Simulation summary

| Compound | Space group | System | Method | Result | lab value |
|---|---|---|---|---|---|
| L1₁-ordered CuPt | - | at 3 GPa | PBEsol | D(E) averaged from about 0.2 eV below to about 0.2 eV above EF 0.413 states/eV per atom; Fermi-surface average of vF 7.568 10⁵ m/s | - |
| bcc Rb | - | +1.6% biaxial strain in the (111) plane | vdW-DF-cx | D(E) averaged from about 0.2 eV below to about 0.2 eV above EF 0.759 states/eV per atom; Fermi-surface average of vF 8.102 10⁵ m/s; orientationally averaged unscreened plasma frequency 4.336 eV; ωp (basal plane) 4.338 eV; Drude plasma frequency for light polarized along c 4.333 eV; direction-averaged ρλ 22.19 10⁻¹⁶ Ω m² | unstrained Rb (Im-3m): plasma energy = 3.65 eV (from optical plasma edge, core polarisation neglected) |
| NaTl-type LiZn | Fd-3m | - | PBE | D(E) averaged from about 0.2 eV below to about 0.2 eV above EF 0.300 states/eV per atom; Fermi-surface average of vF 10.30 10⁵ m/s; orientationally averaged unscreened plasma frequency 8.014 eV; direction-averaged ρλ 8.334 10⁻¹⁶ Ω m² | - |
| HfN4Nb3 | No. 187 | on the lattice of HfZr3N4 | r2SCAN | D(E) averaged from about 0.2 eV below to about 0.2 eV above EF 0.351 states/eV per atom | - |
| AlCu | No. 187 | - | r2SCAN | D(E) averaged from about 0.2 eV below to about 0.2 eV above EF 0.209 states/eV per atom; Fermi-surface average of vF 8.525 10⁵ m/s | - |
| HfZrC | R3m | - | r2SCAN | D(E) averaged from about 0.2 eV below to about 0.2 eV above EF 0.545 states/eV per atom; Fermi-surface average of vF 3.839 10⁵ m/s | - |
| S2V3 | No. 155 | on the lattice of Ni3S2 | PBEsol | D(E) averaged from about 0.2 eV below to about 0.2 eV above EF 1.029 states/eV per atom | - |
| C6Y | No. 221 | - | TPSS | D(E) averaged from about 0.2 eV below to about 0.2 eV above EF 0.302 states/eV per atom | - |